DFT results

* zinc-blende GaAs (F-43m), Li_i-Ga_As complex, charge -1, atom: As with 4 Ga at 2.45 to 2.54 Å and 1 Li at 2.56 Å, 2.6 Å from the defect: r²SCAN net Bader charge on As in the ground state -0.80 e, Bader charge difference Δq of As (defective minus pristine crystal) -0.13 e
* CuAu-I ordered InGaAs2 (P-4m2), Pd_Ga, In and Ga in alternate (001) planes (the real alloy is mostly random), charge -1, atom: As with 1 Ga at 2.42 Å, 1 Pd at 2.47 Å and 2 In at 2.62 Å, 2.5 Å from the defect: r²SCAN net Bader charge on As in the ground state -0.52 e, Bader charge difference Δq of As (defective minus pristine crystal) 0.17 e